Computed values

ScPd₅Pt₆ [Immm]
functional: DFT (r2SCAN)
product of resistivity and electron mean free path along the least favourable axis: 11.0 ×10⁻¹⁶ Ω m²

SrPdCuAs₂ [P4/nmm]
functional: DFT (r2SCAN)
product of resistivity and electron mean free path along the least favourable axis: 46.6 ×10⁻¹⁶ Ω m²

YRh₆Zn₅ [Immm]
functional: DFT (r2SCAN)
product of resistivity and electron mean free path along the least favourable axis: 15.9 ×10⁻¹⁶ Ω m²

Ag₇Te₃S [Cm]
functional: DFT (r2SCAN)
product of resistivity and electron mean free path along the least favourable axis: 86.5 ×10⁻¹⁶ Ω m²

YMn₂CP [Cmcm]
functional: DFT (r2SCAN)
product of resistivity and electron mean free path along the least favourable axis: 298 ×10⁻¹⁶ Ω m²

HfGa2 [I41/amd]
functional: DFT (r2SCAN)
product of resistivity and electron mean free path along the least favourable axis: 28.0 ×10⁻¹⁶ Ω m²

Zr₆PdAl [I4/mmm]
functional: DFT (r2SCAN)
product of resistivity and electron mean free path along the least favourable axis: 26.1 ×10⁻¹⁶ Ω m²

YZr2RhPt2Zn3 [Amm2]
functional: DFT (r2SCAN)
product of resistivity and electron mean free path along the least favourable axis: 17.2 ×10⁻¹⁶ Ω m²

Zr5Ga2Bi2 [Cmce]
functional: DFT (r2SCAN)
product of resistivity and electron mean free path along the least favourable axis: 33.9 ×10⁻¹⁶ Ω m²

La₃Mg₂Ag [P4/mmm]
functional: DFT (r2SCAN)
product of resistivity and electron mean free path along the least favourable axis: 28.0 ×10⁻¹⁶ Ω m²
current spin polarisation P: -4 %

Zr3Ti2Al4 [C2/m]
functional: DFT (r2SCAN)
product of resistivity and electron mean free path along the least favourable axis: 57.8 ×10⁻¹⁶ Ω m²

UPdSi [Pnma]
functional: DFT (r2SCAN)
product of resistivity and electron mean free path along the least favourable axis: 71.4 ×10⁻¹⁶ Ω m²

LaCuGa [P6₃/mmc]
functional: DFT (r2SCAN)
product of resistivity and electron mean free path along the least favourable axis: 17.2 ×10⁻¹⁶ Ω m²
current spin polarisation P: -36 %

PtCuAu2 [P4mm]
functional: DFT (r2SCAN)
product of resistivity and electron mean free path along the least favourable axis: 11.3 ×10⁻¹⁶ Ω m²

ScPd₃Ga₂ [P6₃/mmc]
functional: DFT (r2SCAN)
product of resistivity and electron mean free path along the least favourable axis: 20.9 ×10⁻¹⁶ Ω m²

Ti₃TaIn₂ [P4/mmm]
functional: DFT (r2SCAN)
product of resistivity and electron mean free path along the least favourable axis: 185 ×10⁻¹⁶ Ω m²